When In<sub>2</sub>Au<sub>10</sub>Sr in Fmmm, no. 69 is calculated with r2SCAN, the n(Au 5d) per atom summed over filled states is 9.8, the band center ε_5d − E<sub>F</sub> of occupied Au states is -4.44 eV, the n(In 5s) per atom summed over filled states is 1.2, the band center ε_5s − E<sub>F</sub> of occupied In states is -6.63 eV, the n(In 5p) per atom summed over filled states is 2.5 and the band center ε_5p − E<sub>F</sub> of occupied In states is -4.13 eV.
We ran r2SCAN on Ni<sub>4</sub>La<sub>2</sub>SbAs<sub>3</sub> in P-4m2, no. 115 and found that its bulk modulus K is 118 GPa.
When MgZn4Co6O16 in Cm is calculated with r²SCAN+U shifted to the HSE06 gap, the RI at 589 nm (close to the ab-plane normal) is 2.80, the n(589 nm) at 3° from the a axis is 3.25 and the real part of the refractive index for E ∥ b at 589 nm is 3.25.
We ran r2SCAN on InAg<sub>3</sub>La<sub>3</sub> in C2/m, no. 12 and found that its ρλ along the worst axis is 35.2 ×10⁻¹⁶ Ω m² and its spin polarisation of the current is -6 %.
We ran r2SCAN on PdNb<sub>3</sub>Ti<sub>4</sub> in Pmmm, no. 47 and found that its n(Ti 3d) per atom summed over filled states is 2.8, its band center ε_3d − E<sub>F</sub> of occupied Ti states is -1.35 eV, its n(Nb 4d) per atom summed over filled states is 4.5, its band center ε_4d − E<sub>F</sub> of occupied Nb states is -1.56 eV, its n(Pd 4d) per atom summed over filled states is 9.2 and its band center ε_4d − E<sub>F</sub> of occupied Pd states is -3.97 eV.
When AlRhSc in P-62m, no. 189 is calculated with r2SCAN, the reflectivity for light of wavelength 450 nm is 54 %, the reflectivity for light of wavelength 550 nm is 48 %, the reflectivity for light of wavelength 633 nm is 53 % and the reflectivity for light of wavelength 650 nm is 53 %.
When IrPb<sub>2</sub>KO<sub>6</sub> in Pnnm, no. 58 is calculated with r2SCAN, the 6s-projected local density of states at the Fermi level per eV per lead atom is 0.10, the 6p-projected local density of states at the Fermi level per eV per lead atom is 0.079, the 5d-projected local density of states at the Fermi level per eV per iridium atom is 0.60 and the 2p-projected local density of states at the Fermi level per eV per oxygen atom is 0.15.
We ran r2SCAN on TlTm(SO4)2 in C2/m and found that its electron m* (∥ b) is 0.59 mₑ, its electron effective mass along a direction 15° from [101] is 0.67 mₑ and its electron effective mass along a direction 11° from [10−1] is 0.97 mₑ.
When Ni<sub>2</sub>ZrScSb<sub>2</sub> in I-42d, no. 122 is calculated with r2SCAN, the C<sub>abs</sub>/V of a small sphere in water (400–700 nm) is 7.8 μm²/μm³ and the C<sub>abs</sub>/V of a small sphere in water (700–1350 nm) is 2.3 μm²/μm³.
When SnI<sub>2</sub>O<sub>6</sub>F<sub>2</sub> in P2<sub>1</sub>, no. 4 is calculated with r²SCAN+rVV10, the n(Sn 5s) per atom summed over filled states is 0.6, the occupied Sn 5s band center relative to the valence band maximum is -6.86 eV, the n(Sn 5p) per atom summed over filled states is 0.8, the occupied Sn 5p band center relative to the valence band maximum is -4.46 eV, the n(I 5p) per atom summed over filled states is 2.2 and the occupied I 5p band center relative to the valence band maximum is -4.87 eV.
We ran r2SCAN on CsLu2Cu3Se5 in Cmcm and found that its electron effective mass along the a axis is 0.23 mₑ, its electron m* (∥ b) is 1.4 mₑ and its electron effective mass along c is 1.7 mₑ.
When BiGaAsO6 in P-31c is calculated with r2SCAN, the unscreened intraband plasma energy is 2.82 eV, the minimum unscreened plasma energy over polarizations is 2.52 eV, the ħω of the lowest plasmon is 18.49 eV, the interband threshold energy E<sub>ib</sub> is 1.06 eV, the solar energy absorption of an opaque layer is 74 % and the VLT (10 nm film) is 70 %.